Compound; Case; Theory; Remark; Result
amorphous SiO2 with 4.1 OH per 100 Å² of surface; "reaction C4H11O3Si* + H* → Si(nBu)(OH)3 at a full inhibitor layer of butyltrihydroxysilane (bound by Si(nBu)(OH)3 + H* → SiC4H11O2* + H2O; 2.8 per nm²), 1.45 nm² of surface per supercell"; ωB97M-V//r2SCAN+rVV10; "r2SCAN+rVV10 missed its lab check on layers' densities and losses; a higher saddle may lie on the way; one patch of a glass that a learned potential made; the saddle covers only part of the step; the slab has a lower form"; activation barrier 1.78 eV
amorphous Si3N4 with 4.3 NH2 and 4.3 NH per nm²; reaction N-H* + Hf(MeCp)2Me2 → N-Hf(MeCp)Me2* + MeCpH (Hf(MeCp)2Me2 = dimethylbis(methylcyclopentadienyl)hafnium), 2.33 nm² cell; r2SCAN+rVV10; "this method missed its lab check on barriers; its edge-sharing tetrahedra may be unusually reactive; one patch of a glass that a learned potential made; the slab has a lower form"; "ΔE‡ (from the adsorbed state) 1.88 eV; transition-state energy relative to the separated reactants 0.99 eV"
AlN(0001) with 0.75 ML NH2 + 0.25 ML NH3 on the surface Al atoms; reaction N-H* + MoOCl4 → N-MoCl4(OH)*, 1.00 nm² of surface per supercell; optB88-vdW//r2SCAN+rVV10; "r2SCAN+rVV10 missed its lab check on barriers; an electron probably moves on adsorption; other bonds change too; the adsorbed molecule is an ion; the polar slab has an unscreened field"; ΔE‡ (from the adsorbed state) 1.27 eV
H-passivated Si(110) with a single H bonded to every outermost Si atom; "reaction PH2(tBu) → PH(tBu)* + H* (opening one of the surface's Si-Si bonds; PH2(tBu) = (tert-butyl)phosphine), 1.25 nm² of surface per supercell"; HSE06-D3(BJ)//r2SCAN+rVV10; r2SCAN+rVV10 missed its lab check on barriers; "ΔE‡ (from the adsorbed state) 1.49 eV; transition-state energy relative to the separated reactants 1.10 eV"
bare TiN(100) surface; reaction Ru(chd)(CO)3 → Ru(chd)(CO)2* + CO* (Ru(chd)(CO)3 = tricarbonyl(1,3-cyclohexadiene)ruthenium), 1.16 nm² of surface per supercell; rev-vdW-DF2//r2SCAN+rVV10; r2SCAN+rVV10 missed its lab check on barriers; "ΔE‡ (from the adsorbed state) 0.64 eV; transition-state energy relative to the separated reactants -0.46 eV"
OH-terminated a-MoO3 (4.1 OH/nm²) as a model for molybdenum native oxide; reaction O-H* + Ru(C6H6)(chd) → O-Ru(chd)(C6H6·H)* (Ru(C6H6)(chd) = (benzene)(1,3-cyclohexadiene)ruthenium), 1.46 nm² of surface per supercell; rev-vdW-DF2//r2SCAN+rVV10; "r2SCAN+rVV10 missed its lab check on barriers; a lower path may exist; from a constrained structure, not a true saddle; its electronic state is in doubt; one patch of a glass that a learned potential made"; "ΔE‡ (from the adsorbed state) 2.20 eV; transition-state energy relative to the separated reactants 0.74 eV"
hydroxylated α-Al2O3(0001) surface (15.3 bridging OH nm⁻²); "reaction O-H* + O-SiCl3* → (O)2SiCl2* + HCl (later ligand exchange; following O-H* + SiCl4 → O-SiCl3* + HCl; the grafted Si is bonded to one O of the surface), slab model with a 1.37 nm² lateral cell"; ωB97M-V//r2SCAN+rVV10; r2SCAN+rVV10 missed its lab check on barriers; "activation energy 0.76 eV; reverse activation barrier measured from the adsorbed final state 0.33 eV; overall reaction barrier, maximum energy rise from any state to a subsequent state, including product desorption 0.88 eV"
otherwise clean Si(001)-2×1 with one Ge atom in the nearest top site of the same kind that isn't bonded to the site; reaction Cl* + H* → HCl(g) (recombinative desorption) at the two atoms of one dimer (Si-Cl and Si-H), slab model with a 2.36 nm² lateral cell; rev-vdW-DF2//r2SCAN+rVV10; "r2SCAN+rVV10 missed its lab check on barriers; a lower path may exist; no saddle was found"; activation energy 2.64 eV
W(110) (clean surface); reaction SiPh(OMe)3 → SiPh(OMe)2* + OMe* (SiPh(OMe)3 = trimethoxy(phenyl)silane), 1.13 nm² of surface per supercell; RPBE//r2SCAN+rVV10; "r2SCAN+rVV10 missed its lab check on barriers; crowded by its periodic images"; "ΔE‡ (from the adsorbed state) 0.72 eV; transition-state energy relative to the separated reactants -0.46 eV"
Cu2O(100) with a bridging OH density of 5.6 nm⁻², as a model of the native oxide on Cu; reaction RuCpEt(CO)2 → Ru(C5H5)(CO)2* + Et* (RuCpEt(CO)2 = dicarbonyl(cyclopentadienyl)(ethyl)ruthenium), 1.43 nm² of surface per supercell; HSE06-D3(BJ)//r2SCAN+rVV10; "r2SCAN+rVV10 missed its lab check on barriers; the saddle covers only part of the step"; "ΔE‡ (from the adsorbed state) 1.87 eV; transition-state energy relative to the separated reactants 0.94 eV"
bare Ru(0001); reaction Ni(CO)4 → Ni(CO)3* + CO* (dissociative adsorption), 1.01 nm² cell; rev-vdW-DF2//r2SCAN+rVV10; "r2SCAN+rVV10 missed its lab check on barriers; a higher saddle may lie on the way; a lower path may exist; other bonds change too"; "Ea (relative to the path's starting point) 0.01 eV; transition-state energy relative to the separated reactants -3.72 eV; Ea,rev 0.02 eV"
amorphous InGaZnO4 with 6.9×10¹⁴ OH/cm²; "reaction O-H* + O-ZnEt* → (O)2Zn* + C2H6 (later ligand exchange; following O-H* + ZnEt2 → O-ZnEt* + C2H6; the grafted Zn is bonded to two O of the surface), slab model with a 1.16 nm² lateral cell"; RPBE//r2SCAN+rVV10; "r2SCAN+rVV10 missed its lab check on barriers; a higher saddle may lie on the way; may be largely strain; one patch of a glass that a learned potential made"; "activation energy 1.74 eV; reverse activation barrier measured from the adsorbed final state 0.94 eV"
H-covered Ge(001)-2×1; "reaction GeH4(g) + H* → GeH3* + H2(g) (exchange with a surface group; the molecule's Ge atom gives one of its own H atoms to the leaving group, and takes the surface's) at a surface Ge atom, 2.56 nm² cell"; rev-vdW-DF2//r2SCAN+rVV10; "not checked against measurements; a lower path may exist"; "transition-state energy relative to the adsorbed state 1.93 eV; transition-state energy relative to the separated reactants 1.74 eV; reverse activation barrier measured from the adsorbed final state 2.25 eV; overall reaction barrier, maximum energy rise from any state to a subsequent state, including product desorption 1.93 eV"
amorphous HfO2 with 6.7 OH per nm²; reaction O-H* + BuCN → O-(BuCN·H)* (BuCN = pentanenitrile), 1.19 nm² cell; HSE06-D3(BJ)//r2SCAN+rVV10; "r2SCAN+rVV10 missed its lab check on barriers; one patch of a glass that a learned potential made"; "ΔE‡ (from the adsorbed state) 1.39 eV; transition-state energy relative to the separated reactants 0.16 eV"
bare anatase TiO2(101); etch step SF6(g) → F (on 1 Ti) + SF5 (on 1 O) (SF6 breaking its S-F bond), periodic surface cell, 1.16 nm² in area; r2SCAN+rVV10; not checked against measurements; "ΔE‡ relative to the adsorbed state 2.41 eV; transition-state energy relative to the separated reactants 2.05 eV; reverse reaction barrier 3.36 eV; effective barrier, defined as the largest rise from any state to a later state 2.41 eV"
bare GaN(10-10); "reaction Al(CH3)3(g) → Al(CH3)2* + CH3* (dissociative adsorption; Al(CH3)2 goes to the N atom and CH3 to the Ga atom) at two top atoms that surface each other across a trough (bare Ga and bare N), slab model with a 1.32 nm² lateral cell"; r2SCAN+rVV10; this method missed its lab check on barriers; "transition-state energy relative to the adsorbed state 0.08 eV; transition-state energy relative to the separated reactants -2.05 eV; Ea,rev 0.40 eV"
bare Co(0001); "reaction C6H6N* + H2O → aniline + OH* at a full inhibitor layer of aniline (bound by aniline → C6H6N* + ½ H2; 2.0 per nm²), 1.47 nm² cell"; r2SCAN+rVV10; "this method missed its lab check on layers' densities and losses; an unconfirmed saddle; includes a rearrangement of the surface; the reference surface isn't in its lowest form; the saddle covers only part of the step; the top comes before the co-reactant splits"; ΔE‡ (from the adsorbed state) 0.42 eV